Simulation summary

With MACE-MPA-0 (machine-learned potential), we obtain for the (100) surface of Zr2O2STe [P21] (17.4 Å film) an E<sub>surf</sub> of 0.64 J m⁻².
Calculations on the (11-20) surface plane of hexagonal Ni-Fe compound NiFe [P-6m2] (7.4 Å film) with EAM (force field) yield an E<sub>surf</sub> of 1.82 J m⁻².
Experimentally, TiO2 (rutile, P42/mnm) has a mean surface energy of 2.2 J/m² (calorimetry). With LDA, we obtain for the (001) surface plane of baddeleyite TiO<sub>2</sub> (5.0 Å film) (remark: doubtful: it includes the strain energy of another functional's geometry) an E<sub>surf</sub> of 1.13 J m⁻².
With LDA, we obtain for the (110) surface plane of tetragonal Ti-Ag-In compound Ti<sub>2</sub>AgIn [P4mm] (4.6 Å film) an E<sub>surf</sub> of 1.39 J m⁻².
With MEAM (force field), we obtain for the (111) surface plane of L12 Fe<sub>3</sub>Ni (8.3 Å film) an E<sub>surf</sub> of 2.00 J m⁻².
Calculations on the (100) surface plane of orthorhombic ZnTeO<sub>4</sub> [Pnma] (9.7 Å film) with PBE yield an E<sub>surf</sub> of 1.18 J m⁻².
With PET-OMat-S (machine-learned potential), we obtain for the (11-20) surface of Pb2SSe [R-3m] (4.3 Å film) an E<sub>surf</sub> of 0.18 J m⁻².
With revPBE, we obtain for the (11-20) surface plane of rhombohedral Al<sub>2</sub>AsBi [R3m] (4.2 Å film) (remark: doubtful: it includes the strain energy of another functional's geometry) an E<sub>surf</sub> of 0.27 J m⁻².
Calculations on the (010) surface plane of orthorhombic ordered NiGe<sub>0.5</sub>Si<sub>0.5</sub> [Pmc2<sub>1</sub>] (11.2 Å film) with PBEsol yield an E<sub>surf</sub> of 2.25 J m⁻².
Calculations on the (11-20) surface plane of rhombohedral ordered AlP<sub>0.5</sub>As<sub>0.5</sub> [R3m] (3.9 Å film) with PBE+D3 (remark: doubtful: it includes the strain energy of another functional's geometry) yield an E<sub>surf</sub> of 0.81 J m⁻².
With PBE, we obtain for the (001) surface plane of C54 TiSi<sub>2</sub> [Fddd] (8.5 Å film) (remark: doubtful: it includes the strain energy of another functional's geometry) an E<sub>surf</sub> of 1.90 J m⁻².
With r2SCAN, we obtain for the (0001) surface of Ni3S2 [R32] (4.7 Å film) (remark: doubtful: it includes the strain energy of another functional's geometry) an E<sub>surf</sub> of 1.42 J m⁻².
Calculations on the (010) surface plane of orthorhombic ordered Mg<sub>0.25</sub>Cd<sub>0.25</sub>Zn<sub>0.5</sub>O [Amm2] (7.9 Å film) with r²SCAN+rVV10 (remark: doubtful: it includes the strain energy of another functional's geometry) yield an E<sub>surf</sub> of 2.78 J m⁻².
Calculations on the (10-11) surface of Mn4Cu [R-3m] (8.5 Å film) with PBE (remark: doubtful: it includes the strain energy of another functional's geometry) yield an E<sub>surf</sub> of 3.15 J m⁻².
With r2SCAN, we obtain for the (010) surface plane of orthorhombic yttrium rhenium aluminum antimonide Y<sub>2</sub>Re<sub>2</sub>AlSb [Amm2] (8.4 Å film) an E<sub>surf</sub> of 1.70 J m⁻².
With r²SCAN+rVV10, we obtain for the (11-20) surface plane of rhombohedral magnesium zirconium nitride MgZrN<sub>2</sub> [R-3m] (9.7 Å film) (remark: doubtful: it includes the strain energy of another functional's geometry) an E<sub>surf</sub> of 2.80 J m⁻².
Calculations on the (100) surface plane of B27 TiSi (12.9 Å film) with PBEsol yield an E<sub>surf</sub> of 2.61 J m⁻².
Calculations on the (111) surface of NiTi2 [Fm-3m] (13.3 Å film) with PBE (remark: doubtful: it includes the strain energy of another functional's geometry) yield an E<sub>surf</sub> of 1.53 J m⁻².
Calculations on the (11-20) surface plane of trigonal tungsten molybdenum carbide WMoC [P3m1] (4.5 Å film) with vdW-DF (remark: doubtful: it includes the strain energy of another functional's geometry) yield an E<sub>surf</sub> of 3.00 J m⁻².
Calculations on the (010) surface plane of orthorhombic ordered In<sub>0.5</sub>Ga<sub>0.5</sub>N [Pmc2<sub>1</sub>] (5.8 Å film) with PBEsol yield an E<sub>surf</sub> of 1.45 J m⁻².
With PBEsol, we obtain for the (100) surface plane of tetragonal Ti<sub>4</sub>CS [I-4m2] (6.7 Å film) (remark: doubtful: it includes the strain energy of another functional's geometry) an E<sub>surf</sub> of 1.32 J m⁻².
Calculations on the (001) surface of Ru2Rh [Cmcm] (6.4 Å film) with PBEsol yield an E<sub>surf</sub> of 2.85 J m⁻².
With PET-OMAD-S (machine-learned potential), we obtain for the (001) surface plane of monoclinic TiGe<sub>2</sub>O<sub>6</sub> [C2] (11.6 Å film) an E<sub>surf</sub> of 0.70 J m⁻².
With PBEsol+D3, we obtain for the (110) surface plane of cubic aluminum antimonide AlSb [F-43m] (8.8 Å film) (remark: doubtful: it includes the strain energy of another functional's geometry) an E<sub>surf</sub> of 0.78 J m⁻².